Q: What does PBEsol give for rhombohedral GaIn$_6$As$_6$Sb in R3m ((0001) in-plane biaxial strain of +2.4%)?
A: The volume is 29.3 Å³ per atom.